| Formula | Symmetry | Case | Method | Remark | Result | experimental value |
|---|---|---|---|---|---|---|
| Na3AlSiO4(CO3) | P21/m | - | HSE06 hybrid DFT | - | K_HSE06 83 GPa; shear modulus (HSE06) 35 GPa; modulus of elasticity (HSE06) 93 GPa; specific Young's modulus 32.5 GPa cm³/g | - |
| NiAl2O5 | #123 | - | r2SCAN+U | - | mean atomic volume 10.7 A^3/atom | - |
| L12 CoNi3 | Pm-3m | - | r2SCAN meta-GGA | - | magnetization M 1.04 μB per atom | Co0.25Ni0.75 (alloy, fcc, Fm-3m): saturation moment per atom = 0.876 μB (298 K) |
| Mg3Co2Ru | #227 | (110) facet | r2SCAN meta-GGA | - | surface energy σ 1.41 J/m² | - |
| Ti4VN4 | #87 | compare: mixture | LDA against the same mixture relaxed again | - | ΔE_LDA vs. competing-phase mixture 31 meV per atom | - |
| SrSb2 | P21/m | - | HSE06 with spin-orbit coupling | - | HSE06 energy gap without minus with spin-orbit interaction 0.00 eV | - |
| Dy2MgS4 | Cmc21 | - | r2SCAN meta-GGA | 4f moments left out | magnetization M 0.00 μB per atom | - |
| ZrTiMn3Si | #186 | (10-11) facet | r2SCAN meta-GGA | - | surface energy σ 2.10 J/m² | - |
| Ta2NbCo9 | #164 | double counting: fixed, bands: r2scan, kelvin: 600 | r2SCAN+DMFT at 600 K with a fixed double counting, paramagnetic | - | band gap of the paramagnetic state from DMFT 0.0 eV; mass renormalisation factor within DMFT 1.41; largest long-time local moment (z component, paramagnetic DMFT) 0.16 Bohr magnetons; largest instantaneous local magnetic moment along one axis from DMFT 1.71 Bohr magnetons | - |
| FeRuO4 | Pnc2 | - | r2SCAN meta-GGA | - | magnetization M 0.00 μB per atom | - |
| Er2LuC2 | #70 | - | r2SCAN meta-GGA | - | formation enthalpy -0.49 eV atom⁻¹ | - |
| Y2Mn3Ga | R-3m | (10-11) surface | r2SCAN meta-GGA | - | surface energy σ 1.53 J/m² | - |
| TaMn6Pd | #38 | (031) facet | r2SCAN meta-GGA | - | surface energy σ 1.89 J/m² | - |
| InSn3Sb | Imma | (001) surface | r2SCAN+rVV10 | - | surface energy σ 0.70 J/m² | - |
| Mo3Cr | P4/nmm | (110) surface | r2SCAN meta-GGA | - | electron work function 4.58 eV | - |
| AlP | #55 | - | LAK | - | volumetric mass density 2.27 g/cc; formation energy with respect to competing phases 43 meV per atom | AlP (zincblende, F-43m): density = 2.42 g/cm³ (298 K) |